Computed values

With r2SCAN, we obtain for Ce3Tl3Se2STe3 [Cm] (remark: doubtful: the cell isn't fully relaxed) a formation energy of -1.46 eV per atom.
With HSE06, we obtain for CaNiZnAl$_{2}$ intermetallic [I4mm, no. 107] a volume of 18.3 Å³ per atom.